Computed values

Within r2SCAN, calcium-ferrite-type CaGa2O4 is found to have an rms displacement of Ca along the a axis at 298 K of 0.068 Å, a square root of the b-axis mean-square displacement of Ca at 298 K of 0.062 Å, an rms thermal displacement of Ca atoms parallel to c at 298 K of 0.072 Å, an rms displacement of Ga along the a axis at 298 K of 0.062 Å, a square root of the b-axis mean-square displacement of Ga at 298 K of 0.058 Å and an rms thermal displacement of Ga atoms parallel to c at 298 K of 0.058 Å.

Within r2SCAN, monoclinic potassium chlorate(V) is found to have an rms displacement of K along the a axis at 298 K of 0.146 Å, a square root of the b-axis mean-square displacement of K at 298 K of 0.159 Å, an rms thermal displacement of K atoms parallel to c at 298 K of 0.169 Å, an rms displacement of Cl along the a axis at 298 K of 0.142 Å, a square root of the b-axis mean-square displacement of Cl at 298 K of 0.157 Å and an rms thermal displacement of Cl atoms parallel to c at 298 K of 0.146 Å.

La3CoAlS7 in P6_3 was studied in r2SCAN, where its rms thermal displacement of S atoms parallel to c at 298 K equals 0.098 Å and its square root of the mean-square displacement (MSD) of S along an axis normal to c at 298 K equals 0.096 Å.

KZnCrF6 in P-31c was studied in r2SCAN+U, where its rms thermal displacement of F atoms parallel to c at 298 K equals 0.148 Å and its square root of the mean-square displacement (MSD) of F along an axis normal to c at 298 K equals 0.130 Å.

Within r2SCAN+rVV10, RbFe2Se3 in Cmcm is found to have an rms displacement of Rb along the a axis at 298 K of 0.162 Å, a square root of the b-axis mean-square displacement of Rb at 298 K of 0.182 Å, an rms thermal displacement of Rb atoms parallel to c at 298 K of 0.152 Å, an rms displacement of Fe along the a axis at 298 K of 0.116 Å, a square root of the b-axis mean-square displacement of Fe at 298 K of 0.135 Å and an rms thermal displacement of Fe atoms parallel to c at 298 K of 0.099 Å.

Within r2SCAN, La2YScS6 in P21/c is found to have an rms displacement of Sc along the a axis at 298 K of 0.093 Å, a square root of the b-axis mean-square displacement of Sc at 298 K of 0.086 Å, an rms thermal displacement of Sc atoms parallel to c at 298 K of 0.087 Å, an rms displacement of S along the a axis at 298 K of 0.105 Å, a square root of the b-axis mean-square displacement of S at 298 K of 0.096 Å and an rms thermal displacement of S atoms parallel to c at 298 K of 0.107 Å.

scheelite calcium wolframate was studied in r2SCAN, where its rms thermal displacement of Ca atoms parallel to c at 298 K equals 0.082 Å, its square root of the mean-square displacement (MSD) of Ca along an axis normal to c at 298 K equals 0.085 Å, its rms thermal displacement of W atoms parallel to c at 298 K equals 0.086 Å, its square root of the mean-square displacement (MSD) of W along an axis normal to c at 298 K equals 0.071 Å, its rms thermal displacement of O atoms parallel to c at 298 K equals 0.097 Å and its square root of the mean-square displacement (MSD) of O along an axis normal to c at 298 K equals 0.097 Å.

Within r2SCAN+rVV10, MgSn3Se4 in R-3m is found to have an rms thermal displacement of Mg atoms parallel to c at 298 K of 0.125 Å, a square root of the mean-square displacement (MSD) of Mg along an axis normal to c at 298 K of 0.120 Å, an rms thermal displacement of Sn atoms parallel to c at 298 K of 0.130 Å, a square root of the mean-square displacement (MSD) of Sn along an axis normal to c at 298 K of 0.122 Å, an rms thermal displacement of Se atoms parallel to c at 298 K of 0.113 Å and a square root of the mean-square displacement (MSD) of Se along an axis normal to c at 298 K of 0.103 Å.

Within r2SCAN+rVV10, Ba2S3 in I41md is found to have an rms thermal displacement of Ba atoms parallel to c at 298 K of 0.106 Å, a square root of the mean-square displacement (MSD) of Ba along an axis normal to c at 298 K of 0.129 Å, an rms thermal displacement of S atoms parallel to c at 298 K of 0.127 Å and a square root of the mean-square displacement (MSD) of S along an axis normal to c at 298 K of 0.136 Å.

Within r2SCAN, InAsO4 in I41/amd is found to have an rms thermal displacement of In atoms parallel to c at 298 K of 0.065 Å, a square root of the mean-square displacement (MSD) of In along an axis normal to c at 298 K of 0.070 Å, an rms thermal displacement of As atoms parallel to c at 298 K of 0.054 Å, a square root of the mean-square displacement (MSD) of As along an axis normal to c at 298 K of 0.069 Å, an rms thermal displacement of O atoms parallel to c at 298 K of 0.079 Å and a square root of the mean-square displacement (MSD) of O along an axis normal to c at 298 K of 0.102 Å.

LiSrBi in Pnma was studied in r2SCAN+rVV10, where its rms displacement of Li along the a axis at 298 K equals 0.174 Å, its square root of the b-axis mean-square displacement of Li at 298 K equals 0.130 Å, its rms thermal displacement of Li atoms parallel to c at 298 K equals 0.133 Å, its rms displacement of Sr along the a axis at 298 K equals 0.104 Å, its square root of the b-axis mean-square displacement of Sr at 298 K equals 0.109 Å and its rms thermal displacement of Sr atoms parallel to c at 298 K equals 0.118 Å.

Within r2SCAN+U, BaMnP2O7 in P21/c is found to have an rms displacement of Ba along the a axis at 298 K of 0.088 Å, a square root of the b-axis mean-square displacement of Ba at 298 K of 0.090 Å, an rms thermal displacement of Ba atoms parallel to c at 298 K of 0.105 Å, an rms displacement of Mn along the a axis at 298 K of 0.094 Å, a square root of the b-axis mean-square displacement of Mn at 298 K of 0.085 Å and an rms thermal displacement of Mn atoms parallel to c at 298 K of 0.107 Å.

RbGaH2 in Pnma was studied in r2SCAN, where its rms displacement of H along the a axis at 298 K equals 0.203 Å, its square root of the b-axis mean-square displacement of H at 298 K equals 0.207 Å and its rms thermal displacement of H atoms parallel to c at 298 K equals 0.197 Å.

Within r2SCAN+rVV10, BaSrMnSe3 in Pnma is found to have an rms displacement of Ba along the a axis at 298 K of 0.104 Å, a square root of the b-axis mean-square displacement of Ba at 298 K of 0.091 Å, an rms thermal displacement of Ba atoms parallel to c at 298 K of 0.110 Å, an rms displacement of Sr along the a axis at 298 K of 0.135 Å, a square root of the b-axis mean-square displacement of Sr at 298 K of 0.105 Å and an rms thermal displacement of Sr atoms parallel to c at 298 K of 0.101 Å.

Within r2SCAN, Ca3Ga4O9 in Cmm2 is found to have an rms displacement of Ca along the a axis at 298 K of 0.101 Å, a square root of the b-axis mean-square displacement of Ca at 298 K of 0.093 Å, an rms thermal displacement of Ca atoms parallel to c at 298 K of 0.085 Å, an rms displacement of Ga along the a axis at 298 K of 0.074 Å, a square root of the b-axis mean-square displacement of Ga at 298 K of 0.075 Å and an rms thermal displacement of Ga atoms parallel to c at 298 K of 0.073 Å.

Within r2SCAN+U, cobaltous oxide (CoO) in R-3m is found to have an rms thermal displacement of Co atoms parallel to c at 298 K of 0.069 Å, a square root of the mean-square displacement (MSD) of Co along an axis normal to c at 298 K of 0.066 Å, an rms thermal displacement of O atoms parallel to c at 298 K of 0.075 Å and a square root of the mean-square displacement (MSD) of O along an axis normal to c at 298 K of 0.075 Å.

Sr2PbO4-type manganese(II) orthogermanate was studied in r2SCAN+U, where its rms displacement of Mn along the a axis at 298 K equals 0.069 Å, its square root of the b-axis mean-square displacement of Mn at 298 K equals 0.081 Å, its rms thermal displacement of Mn atoms parallel to c at 298 K equals 0.071 Å, its rms displacement of Ge along the a axis at 298 K equals 0.061 Å, its square root of the b-axis mean-square displacement of Ge at 298 K equals 0.058 Å and its rms thermal displacement of Ge atoms parallel to c at 298 K equals 0.056 Å.

stannite Cu2CdSiTe4 was studied in r2SCAN+rVV10, where its rms thermal displacement of Cu atoms parallel to c at 298 K equals 0.138 Å, its square root of the mean-square displacement (MSD) of Cu along an axis normal to c at 298 K equals 0.131 Å, its rms thermal displacement of Cd atoms parallel to c at 298 K equals 0.140 Å, its square root of the mean-square displacement (MSD) of Cd along an axis normal to c at 298 K equals 0.131 Å, its rms thermal displacement of Si atoms parallel to c at 298 K equals 0.097 Å and its square root of the mean-square displacement (MSD) of Si along an axis normal to c at 298 K equals 0.102 Å.

AgAuSe in P2_1 was studied in r2SCAN+rVV10, where its rms displacement of Ag along the a axis at 298 K equals 0.205 Å, its square root of the b-axis mean-square displacement of Ag at 298 K equals 0.128 Å, its rms thermal displacement of Ag atoms parallel to c at 298 K equals 0.122 Å, its rms displacement of Au along the a axis at 298 K equals 0.173 Å, its square root of the b-axis mean-square displacement of Au at 298 K equals 0.110 Å and its rms thermal displacement of Au atoms parallel to c at 298 K equals 0.117 Å.

Within r2SCAN, Al4GeO8 in C2/m is found to have an rms displacement of O along the a axis at 298 K of 0.067 Å, a square root of the b-axis mean-square displacement of O at 298 K of 0.060 Å and an rms thermal displacement of O atoms parallel to c at 298 K of 0.066 Å.

Within r2SCAN, β-Ca3Al2N4 is found to have an rms displacement of Ca along the a axis at 298 K of 0.077 Å, a square root of the b-axis mean-square displacement of Ca at 298 K of 0.077 Å, an rms thermal displacement of Ca atoms parallel to c at 298 K of 0.093 Å, an rms displacement of Al along the a axis at 298 K of 0.064 Å, a square root of the b-axis mean-square displacement of Al at 298 K of 0.061 Å and an rms thermal displacement of Al atoms parallel to c at 298 K of 0.063 Å.

nickel metasilicate (NiSiO3) in C2/c was studied in r2SCAN+U, where its rms displacement of Ni along the a axis at 298 K equals 0.075 Å, its square root of the b-axis mean-square displacement of Ni at 298 K equals 0.074 Å, its rms thermal displacement of Ni atoms parallel to c at 298 K equals 0.066 Å, its rms displacement of Si along the a axis at 298 K equals 0.062 Å, its square root of the b-axis mean-square displacement of Si at 298 K equals 0.069 Å and its rms thermal displacement of Si atoms parallel to c at 298 K equals 0.062 Å.

Ba3Rh2O9 in R-3c was studied in r2SCAN, where its rms thermal displacement of Ba atoms parallel to c at 298 K equals 0.105 Å, its square root of the mean-square displacement (MSD) of Ba along an axis normal to c at 298 K equals 0.088 Å, its rms thermal displacement of Rh atoms parallel to c at 298 K equals 0.081 Å, its square root of the mean-square displacement (MSD) of Rh along an axis normal to c at 298 K equals 0.070 Å, its rms thermal displacement of O atoms parallel to c at 298 K equals 0.103 Å and its square root of the mean-square displacement (MSD) of O along an axis normal to c at 298 K equals 0.096 Å.

Within r2SCAN, dysprosium(III) tungstate (Dy2W3O12) in C2/c is found to have an rms displacement of O along the a axis at 298 K of 0.098 Å, a square root of the b-axis mean-square displacement of O at 298 K of 0.097 Å and an rms thermal displacement of O atoms parallel to c at 298 K of 0.098 Å.